DFT results

Calculations on the neutral point defect Vac_Sn (site 1 of 2) in Pt12GaSn3 in P4/mmm (32-atom host supercell) with r²SCAN yield a density of states within about 0.4 eV of the Fermi level of 0.555 states/eV per atom.

With GGA-PBEsol, we obtain for ordered BiSb3Te4.5S1.5 in Pm an electron effective mass of 0.19 electron masses.

With PET-MAD-S 1.6 (machine-learned potential), we obtain for ordered BaMgAuSi0.5Ge1.5 in C2 a shear modulus (Hill average) of 40.36 GPa, a Young's modulus (Hill average) of 99.19 GPa, a highest zone-centre vibration of the computed cell of 305.6 cm⁻¹, an energy of mixing from BaMgAuSi2 and BaMgAuGe2 in the I-4m2 structure of -0.763 meV/atom, a Poisson's ratio (Hill average) of 0.229 and a longitudinal speed of sound in a polycrystal of 4.050 km/s.

With HSE, we obtain for the (11-20) surface of BaSrPt2Ga2 in P-3m1 (4.4 Å film) (remark: doubtful: it includes the strain energy of another functional's geometry) a surface energy of 0.7 J/m².

Calculations on Cs2Cd2SPo2 in C2/m with BLYP yield a hole mass (harmonic mean over directions) of 0.400 m_e.

With HSE, we obtain for Bi2Si3S9 in P63/m a lattice constant a of 8.482 Å, a lattice constant c of 12.14 Å, a density of 3.473 g/cm³, a mean distance to the nearest neighbour of 2.185 Å and a mean distance from Bi to its 3 nearest neighbours of 2.593 Å.

Calculations on the YPtGa4(110) surface in Cmcm (4.1 Å slab) with r2SCAN+SOC yield a theoretical band gap of 0.0 eV.

Calculations on the point defect As_N in Sr2RhAuN in P4/mmm (substitution level 1/6) with r²SCAN yield a density of states within about 0.4 eV of the Fermi level of 0.376 states/eV per atom.

With r²SCAN, we obtain for Ca substituting for Mg (5-fold site) in Mg3BN3 in P4/mmm (1 in 24) a lattice constant a of 3.103 Å, a lattice constant c of 7.869 Å, a mean distance from the doped site to its 5 nearest neighbours of 2.357 Å and a change in volume per atom of 1.548 %.

With GGA-PBEsol, we obtain for the HfPdSi(001) surface in Pnma (15.1 Å slab) a surface energy of 2.6 J/m².

Calculations on Al5As4Bi in I-4 with HSE yield a lattice constant a of 9.168 Å, a lattice constant c of 5.805 Å, a density of 4.380 g/cm³, a mean distance to the nearest neighbour of 2.486 Å and a mean distance from Bi to its 4 nearest neighbours of 2.688 Å.

With r2SCAN+rVV10, we obtain for Ge2STe in Pmc21 a lattice constant a of 3.882 Å, a lattice constant b of 4.602 Å, a lattice constant c of 11.13 Å, a density of 5.091 g/cm³, a mean distance to the nearest neighbour of 2.496 Å and a mean spacing of the layers of 5.566 Å.